Q: What does r2SCAN+rVV10 give for wurtzite-type GaN with calcium substituted on 8.33% and titanium on 8.33% of the cation sites (stress-free, one quasi-random Ga40Ca4Ti4N48 cell, uniform polarization reversal through the layered hexagonal structure)?
A: The mean distance moved by the anions relative to the cations is 1.251 Å and the average effective charge carried by an anion during switching is -3.01 e.

Task: estimate the RPBE//rev-vdW-DF2 result for the elementary step AlH(CH3)2* → AlH(CH3)* + CH3* over the Al termination of θ-CuAl2(001) in the presence of 2.2 preadsorbed acac ligands per nm² (1.83 nm² cell, acac: acetylacetonate) (remark: the surface itself rearranges; the layer rearranges into a higher form than its reference, and a lower one may exist; the layer has a lower arrangement that the search missed; counts from the reactant's rearranged layer; the top lies below the separated reactants or products).
Answer: E_a of the reverse step, with the products adsorbed apart as the reference -0.34 eV

Task: estimate the LAK + Landauer transport result for the Cu dopant at a twin boundary on the (21-31) plane of hcp ruthenium (substituting for Ru, 3.21 solute atoms per nm²) (remark: the same calculation in r2SCAN missed its lab check on pure metals' clean boundaries; may not be converged).
Answer: added area-specific resistance vs. the undoped boundary 0.069 fΩ m², specific resistance 0.847 fΩ m², mean probability of electron backscattering at the interface 56.2 % and areal Landauer conductance 0.6638 ×10¹⁵ S/m²

Task: estimate the r2SCAN+rVV10 result for the reaction Cl* + H* → HCl(g) (recombinative desorption) at two bonded surface atoms (Ge-Cl and Sn-H) on otherwise H-covered Ge(110) (1.36 nm² cell).
Answer: zero-point energy difference between transition state and initial state -0.08 eV and difference in zero-point energy between the separated products and the reactant state (products minus reactant) -0.04 eV

Task: estimate the r2SCAN+rVV10 result for Ga,Sc-codoped polar orthorhombic (Pca2_1) Hf0.5Zr0.5O2 with Ga on 6.25% and Sc on 6.25% of the cation sites and compensating vacancies on 3.12% of the O sites (stress-free, one quasi-random Hf14Zr14Ga2Sc2O62 cell) (remark: a more distorted form of the stress-free polar phase is lower).
Answer: mean Z* of Ga 3.48 e, mean Z* of Hf 5.17 e, mean Z* of Zr 5.26 e, mean Z* of Sc 3.94 e and mean Z* of O -2.60 e

Task: estimate the LAK on r2SCAN geometries result for a Zn atom (bonded to 4 O at 1.95 to 2.07 Å) in a-InZnO (In:Zn = 1:1) (defect-free, quenched sample 2) (remark: such values missed their lab check; a learned potential made the glass; the sign means little, as η is near 1).
Answer: zinc-67 quadrupolar coupling C_Q 17.5 MHz

Q: What does rev-vdW-DF2 give for Ag_6 on clean monoclinic HfO2(-111) (unreacted with the surface) (remark: the same calculation in r2SCAN+rVV10 missed its lab check; the flat form isn't level)?
A: The energy of the heaped or upright form less the flat-lying form is -0.08 eV.

Q: What does transition-state theory on ωB97M-V//r2SCAN+rVV10 give for the reaction BCl3(g) + H* → BCl2* + HCl(g) (exchange with a surface group; the two bonds swap partners) at a surface Si atom at a step's edge on stepped H-covered Si(001)-(2×1) with SB steps of the nonrebonded type (4.73 nm² cell) (remark: not checked against measurements)?
A: The log10 of the surface reaction rate constant in s⁻¹, starting from the adsorbed state, at 800 °C is 1.8 and the log10 of the surface reaction rate constant in s⁻¹, starting from the adsorbed state, at 1000 °C is 3.4.

Q: What does r2SCAN with semicore states give for an O atom (bonded to 3 Ga at 1.86 to 1.93 Å) in amorphous Ga-Zn oxide (Ga:Zn = 1:1) (defect-free, quenched sample 2) (remark: such values missed their lab check; a learned potential made the glass)?
A: The ¹⁷O quadrupolar coupling constant C_Q is 5.28 MHz.

Q: What does optB88-vdW//r2SCAN+rVV10 give for the reaction MoO2(acac)2 → MoO(acac)2* + O* (MoO2(acac)2 = bis(acetylacetonato)dioxomolybdenum) at a full inhibitor layer of acetylacetone (enol) (bound by Hacac → C5H7O2* + ½ H2; 3.3 per nm²) on bare (110) face of molybdenum (1.54 nm² cell) (remark: not checked against measurements; the inhibitors move aside, over an unknown barrier)?
A: The reaction energy from the separated reactants to the adsorbed products is -0.42 eV.

Q: What does HSE06 hybrid DFT give for a regular Si-Si bond with added NH near the interface of SiO2 on Si(001) (model 2) (1.9 Å into the Si from interface 1) (remark: one site in one model; a lower structure may be missing; not checked against measurements)?
A: The passivation reaction energy (negative if exothermic) exchanging atoms with N2 molecules and H2 molecules (Fermi level at mid-gap of Si) is -1.79 eV and the passivation reaction energy (negative if exothermic) from NH3, releasing H2 (Fermi level at mid-gap of Si) is -0.68 eV.

Task: estimate the r2SCAN ΔSCF result for Cl on C's site next to interstitial H in 4H-SiC (space group P63mc) (4H polytype, charge 0, on the C site with 4 Si at 1.88 to 1.90 Å, atom: C with 4 Si at 1.83 to 1.91 Å, 3.1 Å from the defect) (remark: such values missed their lab check).
Answer: ΔE_B(C 1s) relative to the same site in the perfect lattice 0.40 eV, C 1s BE shift referenced to the mean over C sites in the pristine host 0.38 eV, initial-state C 1s binding-energy shift with respect to the corresponding site in the pristine crystal 0.42 eV and final-state term of the C 1s CLS (referenced to the equivalent site in the defect-free bulk) -0.02 eV

Task: estimate the LAK on r2SCAN geometries result for an H atom (of a hydroxyl; nearest O at 0.992 and 1.79 Å; its O has Ga at 1.85 Å (which has 4 O), Ga at 2.14 Å (5 O)) at interstitial H (charge +1; as a hydroxyl; nearest metals Ga at 2.3 Å, Ga at 2.6 Å, In at 2.8 Å, In at 3.1 Å and In at 3.1 Å) in a-InGaZnO4 model prepared by cooling at 3 K/ps (remark: such values missed their lab check, which had only other elements; a learned potential made the glass).
Answer: quadrupolar coupling C_Q(²H) 0.212 MHz and EFG asymmetry parameter η 0.10

Q: What does rev-vdW-DF2 give for Ta(N(CH3)2)2 adsorbed on a (110)-oriented, aluminum-terminated Al3Ta substrate (remark: this method missed its lab check)?
A: The ΔE_f [Ta(s), CH4(g), NH3(g), H2(g) reference] is 2.71 eV.

Q: What does scalar-relativistic CCSD(T) give for an isolated pair of neutral H and Ne atoms (lowest electronic state found, head-on collision, by centre-of-mass energy) (remark: not checked against measurements)?
A: The closest-approach distance at 1 eV is 1.438 Å, the closest-approach distance at 3 eV is 1.064 Å, the closest-approach distance at 10 eV is 0.670 Å, the closest-approach distance at 30 eV is 0.473 Å, the closest-approach distance at 100 eV is 0.3111 Å and the closest-approach distance at 300 eV is 0.1885 Å.

Task: estimate the binary-encounter-Bethe (BEB) theory on Hartree-Fock orbitals with an ωB97M-V threshold result for gaseous LaCl2(OMe) (name: dichloro(methoxo)lanthanum) (remark: not checked against measurements; Hartree-Fock's electronic state may differ from DFT's).
Answer: electron-impact ionisation rate coefficient for Maxwellian electrons at kT = 2 eV 3.3e-16 m³/s, electron-impact ionisation rate coefficient for Maxwellian electrons at kT = 3 eV 3.1e-15 m³/s, electron-impact ionisation rate coefficient for Maxwellian electrons at kT = 5 eV 2.1e-14 m³/s and electron-impact ionisation rate coefficient for Maxwellian electrons at kT = 10 eV 1.1e-13 m³/s

Task: estimate the r2SCAN meta-GGA result for Ge on As's site in CuAu-ordered GaAlAs2 (space group P-4m2) (an ordered alloy).
Answer: germanium Bader net charge at a total defect charge of 0 -1.31 e and germanium Bader net charge at a total defect charge of -1 -1.38 e

Task: estimate the LAK + Boltzmann transport with a constant relaxation time result for LuAuAl (space group P-62m) (r2SCAN structure) (remark: the same calculation in r2SCAN missed its lab check on Hall coefficients for a constant mean free path; so anisotropic that a polycrystal's value can lie far from the mean).
Answer: ordinary low-field Hall coefficient R_H for B ∥ a at 295 K (negative for electrons) 3.65 ×10⁻¹⁰ m³/C, ordinary Hall coefficient R_0 in the low-field limit (T = 295 K, H ∥ c, negative for electrons) 10.8 ×10⁻¹⁰ m³/C and ordinary R_H at 295 K (low-field limit, directional average, negative if electron-like) 6.03 ×10⁻¹⁰ m³/C

Task: estimate the GGA-PBEsol result for Ta self-diffusion along the Σ5 (310)[001] symmetric tilt grain boundary in bcc Ta (remark: the same calculation in r2SCAN missed its lab check).
Answer: formation energy of a Ta vacancy, E_f^vac 0.94 eV and E^f_SIA (Ta) 0.92 eV

Q: What does r2SCAN+rVV10 give for a Cu self-adatom on Cu(111) with 25 at.% Sb in the outermost layer (remark: the added element's arrangement is assumed)?
A: The energy change on exchange with a surface atom is -0.551 eV.

Q: What does transition-state theory on r2SCAN+rVV10 (no better than guessing on published processes) give for the initial uptake of HfCl4 after the inhibitor aniline (100 Pa; a full layer wherever it stays) on bare NiAl(110) vs. amorphous SiO2 (4.1 OH nm⁻²) (precursor at 10 Pa) (remark: this method missed its lab check on sticking probabilities; first steps on ideal surfaces, not a film's selectivity; one patch of a glass that a learned potential made; the limits are for a further step that takes 1 s or no time; the slab has a lower form; this approach missed its lab check on selectivity; uptake on NiAl(110) may be too high)?
A: The lower-bound log₁₀ uptake-rate ratio, NiAl(110)/SiO2, at 150 °C is -22.2, the lower-bound log₁₀ uptake-rate ratio, NiAl(110)/SiO2, at 250 °C is -21.1, the lower-bound log₁₀ uptake-rate ratio, NiAl(110)/SiO2, at 350 °C is -20.3, the upper limit of log10 of the uptake rate on NiAl(110) over that on SiO2 at 150 °C is -14.5, the upper limit of log10 of the uptake rate on NiAl(110) over that on SiO2 at 250 °C is -12.5 and the upper limit of log10 of the uptake rate on NiAl(110) over that on SiO2 at 350 °C is -11.1.

Task: estimate the RPBE result for Pd grain-boundary diffusion in fcc Au along the Σ5 (310)[001] symmetric tilt boundary (remark: the same calculation in r2SCAN missed its lab check).
Answer: ΔE_sub of Pd relative to the most stable Pd state there 0.00 eV and energy of substitutional Pd paired with an Au-site vacancy, relative to the lowest-energy Pd state there 0.14 eV

Q: What does HSE06 ΔSCF on r2SCAN+rVV10 geometries give for a surface Zn atom (bonded to 2 F and O, and to Cl of the adsorbate; 1.4 Å below the adsorbate-free surface's top heavy atom) beside reacted HfCl4 (split into Cl3Hf (on F, O and Zn) and Cl (on Zn)) on fluorinated wurtzite ZnO(10-10), with 11.9 F per nm² (coverage 0.75 per nm²) (remark: its lab check passed, but had no case like this; the surface is metastable, as it has a lower form; its calibration, in a metal, may not carry over; other products may be lower)?
A: The Zn 2p3/2 BE (vs. E_vac of the adsorbate-free surface, one-point calibration to experiment) is 1029.41 eV.

Q: What does ωB97X-V give for the reactant complex of the gas-phase ligand exchange MoO2(acac)2 + AlH3 → MoH(O)2(acac) + AlH2(acac) (singlet; acac: acetylacetonate)?
A: The Al-O bond distance (bond that forms during the reaction) is 3.37 Å and the Mayer bond order of the Al–O bond formed in the reaction is 0.00.